PBEsol on r²SCAN+rVV10 geometries gives a free-standing ZrO2 slab (parent phase: polar orthorhombic Pca21, orientation: (111), cation layers: 6) (polar axis c, with 1 × (OH⁻ added on the positive face and H⁺ added on the negative face), doped with 1 Ge for Zr per 46 Å² cell, dopants in the middle layers) (remark: not checked against measurements) an energy of solution of germanium from rutile GeO2, forming monoclinic ZrO2 of 0.999 eV per Ge. PBEsol on r²SCAN+rVV10 geometries predicts that an unsupported ultrathin film of rutile-phase SnO2 (P42/mnm) consisting of 6 cation planes parallel to (110) (2×1 lateral cell (43 Å²), no adsorbates, 1 substitutional Ge at Sn sites, dopants in the subsurface cation layer) (remark: not checked against measurements) has a solution energy (taking up rutile GeO2 and giving off rutile SnO2) of 0.393 eV per Ge and a change in E_vac(dopant side) − E_vac(far side) due to doping of 0.07 eV. PBEsol on r²SCAN+rVV10 geometries predicts that a free-standing (111) film of 6 cation layers cut from polar orthorhombic (Pca21) Hf0.5Zr0.5O2 (polar axis c, Hf and Zr in alternate planes, with 1 × (OH⁻ added on the positive face and H⁺ added on the negative face), doped with 1 Ge for Hf per 45 Å² cell, dopants in the outermost cation layer at the polarization's negative face) (remark: not checked against measurements; includes a lasting rearrangement of the host) has an energy of solution of germanium from rutile GeO2, forming monoclinic HfO2 of 0.445 eV per Ge.